DFT results

1. tetragonal In8Ta3Hf in I4/mmm, tetragonal: GGA-PBEsol (remark: doubtful) energy of mixing from HfIn2 and TaIn2 in the P4/mmm structure -2.380 meV/atom